Simulation summary

| Compound | System | Functional | Remark | Surface binding energy of the solute relative to a substitutional site in bulk W, negative for binding, at the most stable site on either fracture surface [eV] |
|---|---|---|---|---|
| Cl solute at the Σ9(221)[1-10] STGB in bcc W | solute concentration at the boundary of 1 atom/0.90 nm² | r²SCAN | not checked against measurements | -8.02 |